## zincochromite (ZnCr2O4), gap: own, wavelength: 263, period: 136, width: 41, height: 204
Meep, on r2SCAN results
263 nm extinction ratio as a wire-grid polarizer: 8.9 dB
transmission of the wire grid at 263 nm: 47 %